First-principles data

r2SCAN+U run on CrInO3 (Pnma) finished: heat capacity per unit mass at constant volume and 298 K = 0.438 kJ/(kg K)
r2SCAN run on ZnAl2Se4 (I-4) finished: heat capacity per unit mass at constant volume and 298 K = 0.365 kJ/(kg K)
r2SCAN+rVV10 run on C2H7N4SBr (P-1) finished: heat capacity per unit mass at constant volume and 298 K = 0.839 kJ/(kg K)
r2SCAN+rVV10 run on Cl8H2KV (P-1) finished: heat capacity per unit mass at constant volume and 298 K = 0.688 kJ/(kg K)
r2SCAN run on Ga5P3Te2S (Pmm2) finished: heat capacity per unit mass at constant volume and 298 K = 0.341 kJ/(kg K)
r2SCAN run on Pb3Mg3(TeO6)(PO4)2 (P321) finished: heat capacity per unit mass at constant volume and 298 K = 0.371 kJ/(kg K)
r2SCAN run on Ti2Ni2GaBi (I-42d) finished: heat capacity per unit mass at constant volume and 298 K = 0.281 kJ/(kg K)
r2SCAN run on ClMoO4Sm (C2/m) finished: heat capacity per unit mass at constant volume and 298 K = 0.399 kJ/(kg K)